First-principles data

InTa₃ (P4/mmm) was studied in PBEsol (remark: without LO-TO splitting), where its highest optical phonon frequency at Γ equals 184 cm^-1.